clean Cu(110) surface after uptake of 1.4 F atoms/nm², reaction F(g) → F(surface), 0.72 nm² surface cell / RPBE//r2SCAN+rVV10 (remark: r2SCAN+rVV10 missed its lab check) / avg. reaction energy, zero to current coverage: -3.86 eV
rearranged form of bare monoclinic HfO2(001), after adsorbing 11.4 HF per nm², reaction HF(g) → HF(surface, split or whole), 1.05 nm² cell / RPBE//r2SCAN+rVV10 (remark: not checked against measurements; a rebuilt layer, which a real surface needn't reach) / avg. reaction energy, zero to current coverage: -1.02 eV / mean energy change of the reaction on going from 8.5 nm⁻² to this coverage: -0.53 eV